BaPdAgAu [R3m]
functional: r²SCAN
N(E_F) including spin-orbit coupling: 0.40 per eV per atom

Li4AgU3S8 [R-3m]
functional: r²SCAN
N(E_F) including spin-orbit coupling: 0.28 per eV per atom

ScMgAuAl [F-43m]
functional: r²SCAN
N(E_F) including spin-orbit coupling: 0.32 per eV per atom

W2Mn3Co [R-3m]
functional: r²SCAN
N(E_F) including spin-orbit coupling: 0.80 per eV per atom
cohesive energy per atom with spin-orbit coupling (SOC): 4.82 eV per atom

CuNiIrS4 [Imma]
functional: r²SCAN
N(E_F) including spin-orbit coupling: 0.29 per eV per atom
cohesive energy per atom with spin-orbit coupling (SOC): 4.28 eV per atom

RuRh2Pt [C2/m]
functional: r²SCAN
N(E_F) including spin-orbit coupling: 1.03 per eV per atom
cohesive energy per atom with spin-orbit coupling (SOC): 5.45 eV per atom

DyPt2Ge2 [P4/nmm]
functional: r²SCAN
N(E_F) including spin-orbit coupling: 0.52 per eV per atom

Ga3PTe3 [Cm]
functional: r²SCAN+rVV10
N(E_F) including spin-orbit coupling: 0.005 per eV per atom